Computed values

Calculations on the neutral O vacancy (VO) (next to 1 W) in MoWO6 (space group P4mm, tetragonal) (32 atoms per supercell) with PBE yield a total spin magnetic moment of the cell of 0.001 Bohr magnetons and a highest spin magnetic moment among all atomic sites of 0.000 Bohr magnetons.

With PW91+U, we obtain for Al substituting for Sn in ZnSnO3 (space group P2/c) (25% Al) (remark: doubtful) a total spin magnetic moment of the cell of 0.000 Bohr magnetons and a highest spin magnetic moment among all atomic sites of 0.000 Bohr magnetons.

Calculations on Fe substituting for Pd (site 2 of 2) in Rb2Pd3Se4 (space group Fddd) (1 in 12) with B3LYP yield a total spin magnetic moment of the cell of 2 Bohr magnetons and a highest spin magnetic moment among all atomic sites of 2.075 Bohr magnetons.

Calculations on a neutral interstitial C atom (C_i) in VF2 (space group P42/mnm, tetragonal) (24 atoms per supercell) with PBE yield a total spin magnetic moment of the cell of 20 Bohr magnetons.

Calculations on the neutral Sn vacancy (VSn) in rutile SnO2 (24 atoms per supercell) with PBEsol yield a total spin magnetic moment of the cell of 3.99 Bohr magnetons and a highest spin magnetic moment among all atomic sites of 0.562 Bohr magnetons.

With PBE, we obtain for Hf substituting for Y (site 2 of 3) in Y3ScO6 (space group R3) (1 in 9) (remark: doubtful) a total spin magnetic moment of the cell of 0.361 Bohr magnetons and a highest spin magnetic moment among all atomic sites of 0.085 Bohr magnetons.

With HSE06, we obtain for a substitutional Ir impurity at the Ru site (IrRu) in Ba2LaRuO6 (space group R-3, rhombohedral) (Ir doping level: 14.3%) (remark: doubtful) a total spin magnetic moment of the cell of 16 Bohr magnetons and a highest spin magnetic moment among all atomic sites of 2.191 Bohr magnetons.

Calculations on the neutral Fe vacancy (VFe) in Fe2Se3O9 (space group P63/m, hexagonal) (28 atoms per supercell) with PBEsol (remark: not the ground state) yield a total spin magnetic moment of the cell of 10 Bohr magnetons and a highest spin magnetic moment among all atomic sites of 3.524 Bohr magnetons.

With PW91, we obtain for the neutral Si vacancy (VSi) in SnGeSi2O8 (space group Cmmm, orthorhombic) (24 atoms per supercell) (remark: doubtful: the moment doesn't fit the electron count, so bands are partly filled on this k-mesh) a total spin magnetic moment of the cell of 3.882 Bohr magnetons and a highest spin magnetic moment among all atomic sites of 0.499 Bohr magnetons.

With r2SCAN+D3(BJ), we obtain for the neutral In vacancy (VIn) (site 4 of 8) in In8TeSSe6 (space group P3m1, trigonal) (48 atoms per supercell) (remark: doubtful) a total spin magnetic moment of the cell of 0.375 Bohr magnetons and a highest spin magnetic moment among all atomic sites of 0.042 Bohr magnetons.

Calculations on a substitutional Zn impurity at the Ga site (ZnGa) (site 1 of 3) in Ga3AlP3Sb (space group P3m1, trigonal) (1 out of 12) with HSEsol (remark: doubtful) yield a total spin magnetic moment of the cell of 0.000 Bohr magnetons and a highest spin magnetic moment among all atomic sites of 0.000 Bohr magnetons.

Calculations on a substitutional Ag impurity at the Si site (AgSi) (site 2 of 2) in GeSi3O8 (space group C2/m, monoclinic) (1 out of 9) with vdW-DF yield a total spin magnetic moment of the cell of 1 Bohr magnetons and a highest spin magnetic moment among all atomic sites of 0.354 Bohr magnetons.

Calculations on a substitutional P impurity at the S site (PS) (site 1 of 2) in LiHS (space group Pmc21, orthorhombic) (1 out of 8) with LAK yield a total spin magnetic moment of the cell of 1 Bohr magnetons and a highest spin magnetic moment among all atomic sites of 0.368 Bohr magnetons.

Calculations on a substitutional Pt impurity at the Fe site (PtFe) in MnFe2Al (space group Immm, orthorhombic) (+0.75% equibiaxial strain in (100) ∥ cubic {110}, replacing 1 in every 16) with PBE yield a total spin magnetic moment of the cell of 0.054 Bohr magnetons and a highest spin magnetic moment among all atomic sites of 2.392 Bohr magnetons.

With PBE, we obtain for Pb substituting for Al (site 2 of 2) in ScAl3N4 (space group Pmm2) (1 in 12) a total spin magnetic moment of the cell of 0.924 Bohr magnetons and a highest spin magnetic moment among all atomic sites of 0.161 Bohr magnetons.

With PBE, we obtain for the neutral N vacancy (VN) in NaNO2 (space group Imm2, orthorhombic) (32 atoms per supercell) a total spin magnetic moment of the cell of 1 Bohr magnetons and a highest spin magnetic moment among all atomic sites of 0.421 Bohr magnetons.